Computed values

Calculations on Y2FeSn4 (space group Amm2) with r2SCAN meta-GGA yield a maximum local spin magnetic moment μ_spin within a sphere of 2.33 Bohr magnetons.
Calculations on the titanium vanadium selenide Ti₄VSe₈ (space group C2/m, no. 12) with r2SCAN meta-GGA yield a maximum local spin magnetic moment μ_spin within a sphere of 2.13 Bohr magnetons.
Calculations on Y5As3 (space group P63/mcm) with r2SCAN meta-GGA yield a maximum local spin magnetic moment μ_spin within a sphere of 0.20 Bohr magnetons.
With r2SCAN meta-GGA, we obtain for TaFeRhAl (space group F-43m) a maximum local spin magnetic moment μ_spin within a sphere of 1.81 Bohr magnetons.
With r2SCAN meta-GGA, we obtain for CrRh2Pt3 (space group Fddd) a maximum local spin magnetic moment μ_spin within a sphere of 2.96 Bohr magnetons.
Calculations on the silver ruthenium vanadium oxide AgRuVO₆ (space group C2/c, no. 15) with r2SCAN meta-GGA yield a maximum local spin magnetic moment μ_spin within a sphere of 1.25 Bohr magnetons.
With r2SCAN meta-GGA, we obtain for Ca2MnNi3Ge4 (space group P-4m2) a maximum local spin magnetic moment μ_spin within a sphere of 3.51 Bohr magnetons.
Calculations on the manganese tantalum oxide MnTaO₄ (space group P2/c, no. 13) with r2SCAN+U yield a maximum local spin magnetic moment μ_spin within a sphere of 3.32 Bohr magnetons.
With r2SCAN meta-GGA, we obtain for BaFe2Al9 (space group P6/mmm) a maximum local spin magnetic moment μ_spin within a sphere of 1.19 Bohr magnetons.
Calculations on MnTe2O5 (space group Pbcn) with r2SCAN+U yield a maximum local spin magnetic moment μ_spin within a sphere of 4.25 Bohr magnetons, an average spin splitting in the highest 1 eV of occupied states of 0.040 eV, a mean spin splitting ⟨ΔE_s⟩ of the empty bands (lowest 1 eV) of 0.023 eV and an energy of the most stable non-altermagnetic spin configuration with respect to the most stable altermagnetic one of 0.2 meV per magnetic atom.
Calculations on LaCoN (space group P42/mmc) with r2SCAN meta-GGA yield a maximum local spin magnetic moment μ_spin within a sphere of 1.41 Bohr magnetons and an energy of the most stable non-altermagnetic spin configuration with respect to the most stable altermagnetic one of -30 meV per magnetic atom.
Calculations on the mercury rhodium fluoride HgRhF₆ (space group R3̄, no. 148) with r2SCAN meta-GGA yield a maximum local spin magnetic moment μ_spin within a sphere of 0.58 Bohr magnetons.
Calculations on Mo2CrGe (space group P42/mmc) with r2SCAN meta-GGA yield a maximum local spin magnetic moment μ_spin within a sphere of 2.42 Bohr magnetons.
With r2SCAN+rVV10, we obtain for the gadolinium cadmium sulfide Gd₂CdS₄ (space group Fd3̄m, no. 227) a maximum local spin magnetic moment μ_spin within a sphere of 6.96 Bohr magnetons, an average spin splitting in the highest 1 eV of occupied states of 0.025 eV, a mean spin splitting ⟨ΔE_s⟩ of the empty bands (lowest 1 eV) of 0.027 eV and an energy of the most stable non-altermagnetic spin configuration with respect to the most stable altermagnetic one of 0.0 meV per magnetic atom.
With r2SCAN+U, we obtain for the nickel rhodium ruthenium oxide NiRhRuO₆ (space group P3̄1c, no. 163) a maximum local spin magnetic moment μ_spin within a sphere of 1.66 Bohr magnetons, an average spin splitting in the highest 1 eV of occupied states of 0.012 eV and a mean spin splitting ⟨ΔE_s⟩ of the empty bands (lowest 1 eV) of 0.004 eV.
Calculations on CuReF6 (space group P-1) with r2SCAN meta-GGA yield a maximum local spin magnetic moment μ_spin within a sphere of 1.32 Bohr magnetons.
With r2SCAN meta-GGA, we obtain for the Fe-Pt-Zn compound Fe₃Pt₁₂Zn (space group P4/mmm, no. 123) a maximum local spin magnetic moment μ_spin within a sphere of 3.59 Bohr magnetons.
With r2SCAN meta-GGA, we obtain for the iron ruthenium silicide FeRuSi₂ (space group P4/mmm, no. 123) a maximum local spin magnetic moment μ_spin within a sphere of 0.55 Bohr magnetons.
Calculations on MnScInTe3 (space group Cmcm) with r2SCAN+rVV10 yield a maximum local spin magnetic moment μ_spin within a sphere of 4.15 Bohr magnetons.
With r2SCAN meta-GGA, we obtain for the thallium nickel sulfide TlNi₂S₂ (space group I4/mmm, no. 139) a maximum local spin magnetic moment μ_spin within a sphere of 1.02 Bohr magnetons.
Calculations on the Zr-Co-Al compound Zr₂CoAl₃ (space group R3̄m, no. 166) with r2SCAN meta-GGA yield a maximum local spin magnetic moment μ_spin within a sphere of 1.52 Bohr magnetons.
With r2SCAN+rVV10, we obtain for the cesium gadolinium copper sulfide CsGd₂CuS₄ (space group Cmcm, no. 63) a maximum local spin magnetic moment μ_spin within a sphere of 6.95 Bohr magnetons and an energy of the most stable non-altermagnetic spin configuration with respect to the most stable altermagnetic one of -3.6 meV per magnetic atom.
Calculations on the Cr-Pd-Pt compound Cr₂Pd₆Pt (space group Fmmm, no. 69) with r2SCAN meta-GGA yield a maximum local spin magnetic moment μ_spin within a sphere of 3.16 Bohr magnetons.
Calculations on the W-Mn compound W₄Mn (space group I4/m, no. 87) with r2SCAN meta-GGA yield a maximum local spin magnetic moment μ_spin within a sphere of 3.02 Bohr magnetons.
With r2SCAN meta-GGA, we obtain for the Ti-V-Ga compound Ti₅VGa₂ (space group P4̄m2, no. 115) a maximum local spin magnetic moment μ_spin within a sphere of 1.51 Bohr magnetons.
With r2SCAN+U, we obtain for the rubidium uranium niobium oxide Rb₄U₃NbO₁₂ (space group Im3̄m, no. 229) a maximum local spin magnetic moment μ_spin within a sphere of 0.92 Bohr magnetons.
Calculations on CaCoF4 (space group Cmmm) with r2SCAN+U yield a maximum local spin magnetic moment μ_spin within a sphere of 2.64 Bohr magnetons.
With r2SCAN+U, we obtain for the strontium iron tungsten oxide Sr₃Fe₂WO₉ (space group C2/m, no. 12) a maximum local spin magnetic moment μ_spin within a sphere of 3.92 Bohr magnetons.
With r2SCAN meta-GGA, we obtain for the Fe-Ag-Zn compound FeAgZn (space group P4/nmm, no. 129) a maximum local spin magnetic moment μ_spin within a sphere of 2.76 Bohr magnetons.
Calculations on the V-Cr-Mn compound V₈CrMn₂ (space group C2/m, no. 12) with r2SCAN meta-GGA yield a maximum local spin magnetic moment μ_spin within a sphere of 2.45 Bohr magnetons.
With r2SCAN+U, we obtain for ZnVO(PO₄) (space group C2/c, no. 15) a maximum local spin magnetic moment μ_spin within a sphere of 1.51 Bohr magnetons and an energy of the most stable non-altermagnetic spin configuration with respect to the most stable altermagnetic one of -18 meV per magnetic atom.
Calculations on the Ce-Pd-In compound CePd₃In₂ (space group Pnma, no. 62) with r2SCAN meta-GGA yield a maximum local spin magnetic moment μ_spin within a sphere of 0.93 Bohr magnetons and an energy of the most stable non-altermagnetic spin configuration with respect to the most stable altermagnetic one of -0.3 meV per magnetic atom.